Calculated properties

Compound	Functional	Minimum adsorbate–surface N–Al distance [angstrom]	Minimum adsorbate–surface N–Ni distance [angstrom]
N(ads) as an atomic adsorbate on Al-terminated NiAl(100)	rev-vdW-DF2	2.01	2.19